Computed values

According to r2SCAN+rVV10, hexagonal calcium nickel phosphide Ca5Ni9P7 (No. 174) has a compression modulus of 85 GPa.
At the r2SCAN level, rhombohedral scandium tantalum nitride Sc3TaN4 (No. 166) shows a mass density of 6.97 g/cm³, a ΔE vs. competing phases of 69 meV per atom, an E_coh of 6.86 eV per atom and a density of states at the Fermi energy of 0.20 per eV per atom.
At the r2SCAN+U+rVV10 level, SrBiMnFeO6 (R3) shows a shear modulus of 86 GPa and a modulus of elasticity of 218 GPa.
At the r2SCAN level, an interstitial F atom (F_i) in delafossite CuO2Y (No. 166) shows a F binding energy (one added atom) of 2.63 eV, a lattice volume expansion due to a single fluorine interstitial of -2.4 Å^3 and a change in total magnetization of the cell upon insertion of one F atom of 1 μ_B.